With DFT (r2SCAN), we obtain for Cu3AsSe2S2 (Fmm2) a shear elastic modulus of 30.5 GPa, a Young's modulus E of 80.3 GPa, a Poisson ratio of 0.32, a ρ of 5.13 g/cc, an inverse volume compressibility of 73.7 GPa and an elastic anisotropy (universal index) of 0.75.
Calculations on Co$_{3}$Cu$_{4}$O$_{12}$Y (Im$\bar{3}$, #204) with r2SCAN+U yield a shear elastic modulus of 90.0 GPa, a Young's modulus E of 236 GPa, a Poisson ratio of 0.31, a ρ of 6.22 g/cc, an inverse volume compressibility of 210 GPa and an elastic anisotropy (universal index) of 0.10.
With r2SCAN+rVV10, we obtain for As$_{4}$Ba$_{3}$Ga$_{2}$ (C2/m, #12) a shear elastic modulus of 18.6 GPa, a Young's modulus E of 47.6 GPa, a Poisson ratio of 0.28, a ρ of 5.41 g/cc, an inverse volume compressibility of 34.9 GPa and an elastic anisotropy (universal index) of 0.78.
Calculations on La4SnPSe2 (P2/m) with r2SCAN+rVV10 yield a shear elastic modulus of 37.9 GPa, a Young's modulus E of 95.5 GPa, a Poisson ratio of 0.26, a ρ of 5.97 g/cc, an inverse volume compressibility of 66.0 GPa and an elastic anisotropy (universal index) of 1.3.
Calculations on orthorhombic K$_{3}$S$_{4}$Sb with r2SCAN+rVV10 yield a shear elastic modulus of 5.3 GPa, a Young's modulus E of 14.6 GPa, a Poisson ratio of 0.37, a ρ of 2.69 g/cc, an inverse volume compressibility of 19.2 GPa and an elastic anisotropy (universal index) of 12.
Calculations on MgY$_{5}$Zn$_{6}$ (Immm, #71) with DFT (r2SCAN) yield a shear elastic modulus of 37.4 GPa, a Young's modulus E of 93.5 GPa, a Poisson ratio of 0.25, a ρ of 5.47 g/cc, an inverse volume compressibility of 62.2 GPa and an elastic anisotropy (universal index) of 0.33.
Calculations on Ca$_{3}$O$_{9}$Si$_{2}$Sn (P2$_{1}$/c, #14) with DFT (r2SCAN) yield a shear elastic modulus of 61.6 GPa, a Young's modulus E of 158 GPa, a Poisson ratio of 0.28, a ρ of 3.79 g/cc, an inverse volume compressibility of 119 GPa and an elastic anisotropy (universal index) of 0.08.
With DFT (r2SCAN), we obtain for skutterudite LaOs$_{4}$Sb$_{12}$ a shear elastic modulus of 62.2 GPa, a Young's modulus E of 157 GPa, a Poisson ratio of 0.26, a ρ of 9.54 g/cc, an inverse volume compressibility of 110 GPa and an elastic anisotropy (universal index) of 0.38.